tetragonal Al5NiY (P4/mmm, tetragonal) / r²SCAN / CIE L*: 79 / CIELAB a*: 0.00 / b* coordinate in CIELAB colour space: 0.00 / CIELAB chroma C*: 0.00
orthorhombic Ga3RhSc4 (Pmm2, orthorhombic) / r²SCAN / CIE L*: 75 / CIELAB a*: 5 / b* coordinate in CIELAB colour space: 5 / CIELAB chroma C*: 7
rhombohedral Au2MgCa (R-3m, rhombohedral) / r²SCAN / CIE L*: 86 / CIELAB a*: -5 / b* coordinate in CIELAB colour space: 3 / CIELAB chroma C*: 6
Ti3B3N (Cmcm) / r²SCAN / CIE L*: 78 / CIELAB a*: -1 / b* coordinate in CIELAB colour space: 4 / CIELAB chroma C*: 4
La3IrS2 (I4/mmm) / r2SCAN+rVV10 / CIE L*: 63 / CIELAB a*: -1 / b* coordinate in CIELAB colour space: 2 / CIELAB chroma C*: 2
monoclinic In3Cu7La2 (P2/m, monoclinic) / r²SCAN / CIE L*: 79 / CIELAB a*: 0.00 / b* coordinate in CIELAB colour space: 5 / CIELAB chroma C*: 5
trigonal Ti3ZrSb2As2 (P3m1, trigonal) / r²SCAN / CIE L*: 75 / CIELAB a*: 2 / b* coordinate in CIELAB colour space: 0.00 / CIELAB chroma C*: 2
LaMgAu2Zn (I-4m2) / r²SCAN / CIE L*: 83 / CIELAB a*: -3 / b* coordinate in CIELAB colour space: 11 / CIELAB chroma C*: 11
Ba2Pd3AuSb4 (P-4m2) / r2SCAN+rVV10 / CIE L*: 69 / CIELAB a*: 7 / b* coordinate in CIELAB colour space: 3 / CIELAB chroma C*: 8
tetragonal Ni4Y2GeP3 (P-4m2, tetragonal) / r²SCAN / CIE L*: 74 / CIELAB a*: -2 / b* coordinate in CIELAB colour space: 3 / CIELAB chroma C*: 3
cubic Mo4NbSc (F-43m, cubic) / r²SCAN / CIE L*: 85 / CIELAB a*: -2 / b* coordinate in CIELAB colour space: 2 / CIELAB chroma C*: 3
monoclinic La4As2TeSe (P2/m, monoclinic) / r2SCAN+rVV10 / CIE L*: 58 / CIELAB a*: -8 / b* coordinate in CIELAB colour space: -3 / CIELAB chroma C*: 9